LaY3O6 (Ia-3, cubic), temperature: 300 by Boltzmann equation in PET-MAD, on a structure that the potential relaxed and DFT didn't -> κC/(κP + κC) at 300 K (phonon BTE, ML potential) 9.44 %, 4ph share of the total scattering rate of heat-carrying phonons at 300 K (phonon BTE with an ML potential) 2.3 %, mean free path above which phonons carry half of the heat at 300 K (Boltzmann transport, machine-learned potential) 87.6 nm, lattice thermal conductivity along the a axis at 300 K from the Boltzmann transport equation with a machine learning interatomic potential 6.82 W m⁻¹ K⁻¹, κL along b at 300 K (BTE, MLIP) 6.82 W m⁻¹ K⁻¹, c-axis phonon thermal conductivity κph at T = 300 K (Boltzmann transport equation, MLFF) 6.82 W m⁻¹ K⁻¹